| crystal | case | theory | remark | result |
|---|---|---|---|---|
| near-interface N_O in an a-SiO2/a-InGaZnO4 stack | at a depth of 2.5 Å in amorphous InGaZnO4 from interface 1, with 1 Ga, 1 In and 1 Zn nearest neighbors | r2SCAN meta-GGA | one site in one model; a metastable level in HSE06; the glass itself may hold the carrier; the same calculation in HSE06 missed its lab check | (0/-1) charge transition level above the a-InGaZnO4 VBM 0.88 eV |
| interstitial oxygen near the interface between amorphous HfO2 and the underlying amorphous InGaZnO4 | 0.7 Å from interface 1 on the a-InGaZnO4 side, q = +1: 1 In + 1 O neighbours, q = -2: 1 Ga + 1 In + 1 Zn neighbours | HISS | one site in one model; the same calculation in HSE06 missed its lab check | (+1/0) charge transition level above the a-InGaZnO4 VBM 2.00 eV |
| O vacancy with added N near the amorphous Al2O3/amorphous InGaZnO4 interface | z = 6.6 Å into amorphous InGaZnO4, with z = 0 at interface 2 | HSE06 hybrid DFT | one site in one model; a metastable level; the glass itself may hold the carrier; the defect moves or rebonds away from this site; includes a wider rearrangement of the stack; an unsure charge correction; its depth differs with its charge; this method missed its lab check | (+3/+2) charge transition level above the a-InGaZnO4 VBM 2.27 eV |